DFT results

crystal, space group, system, method, remark, result
(10-10) AuBi2Sb surface, No. 166, 3.7 Å thick film, r2SCAN, doubtful, density of states within about 0.2 eV of the Fermi energy 0.430 states/eV per atom
Mg2ScSn3, Cmmm, "(010) surface, 7.1 Å film", HSE06, -, density of states within about 0.2 eV of the Fermi energy 0.294 states/eV per atom
ScRhCuAl, No. 216, -, r2SCAN, -, density of states within about 0.2 eV of the Fermi energy 0.523 states/eV per atom; ⟨v_F⟩ 5.653 10⁵ m/s
(110) Ti3AlO surface, No. 63, 8.7 Å thick film, HSE06, -, density of states within about 0.2 eV of the Fermi energy 0.568 states/eV per atom
(110) ordered In0.6Ga0.4Te surface, No. 139, 9.1 Å thick film, HSE06, doubtful, density of states within about 0.2 eV of the Fermi energy 0.346 states/eV per atom
(010) Zr2NiGe2 surface, No. 12, 7.9 Å thick film, r²SCAN+rVV10, -, density of states within about 0.2 eV of the Fermi energy 0.728 states/eV per atom
(10-11) Pd2AuBi4 surface, No. 166, 3.9 Å thick film, r²SCAN+SOC, -, density of states within about 0.2 eV of the Fermi energy 0.270 states/eV per atom
Ir2Rh3, No. 11, -, WC, -, density of states within about 0.2 eV of the Fermi energy 1.140 states/eV per atom